Computed values

Task: estimate the DFT-HSE06 result for tetragonal In3 Sb1 Se2 (I4/mmm) (+1.6% uniaxial strain along [110]).
Answer: density of states within about 0.2 eV of the Fermi level 0.268 states/eV per atom, energy relative to the unstrained cell 1.269 meV/atom and uniaxial stress, positive in tension 1.231 GPa

Q: What does MN12-SX give for hexagonal In1 Pd2 Y1 (P63/mmc) (at 9 GPa)?
A: The density of states within about 0.2 eV of the Fermi level is 0.475 states/eV per atom.

Task: estimate the DFT-HSE06 result for hexagonal Al1 As1 C2 Ta4 (P-6m2).
Answer: density of states within about 0.2 eV of the Fermi level 0.274 states/eV per atom

Q: What does DFT-HSE06 give for tetragonal Cu1 Ni1 W2 (P4/mmm)?
A: The density of states within about 0.2 eV of the Fermi level is 0.684 states/eV per atom, the mean Fermi velocity is 4.183 10⁵ m/s, the shear modulus (Hill average) is 80.72 GPa, the Young's modulus (Hill average) is 219.4 GPa, the elastic constant C11 is 322.0 GPa and the elastic constant C12 is 264.0 GPa.

Task: estimate the vdW-DF-cx result for tetragonal Cu1 Hf1 Pd1 Si2 (I-4m2).
Answer: density of states within about 0.2 eV of the Fermi level 0.269 states/eV per atom, shear modulus (Hill average) 67.71 GPa, Young's modulus (Hill average) 179.3 GPa, elastic constant C11 219.1 GPa, elastic constant C12 136.0 GPa and elastic constant C13 138.3 GPa

Q: What does DFT-HSE06 give for monoclinic As1 La4 P1 Sb2 (P2/m) (-0.5% uniaxial strain along [001])?
A: The density of states within about 0.2 eV of the Fermi level is 0.058 states/eV per atom, the energy relative to the unstrained cell is 0.219 meV/atom and the uniaxial stress, positive in tension is -0.422 GPa.

Task: estimate the WC result for gamma'-molybdenum monocarbide (at 8 GPa).
Answer: density of states within about 0.2 eV of the Fermi level 0.348 states/eV per atom

Q: What does LAK give for orthorhombic As1 Nb1 P2 Ta2 (Amm2) (-2% uniaxial strain along [001])?
A: The density of states within about 0.2 eV of the Fermi level is 0.144 states/eV per atom.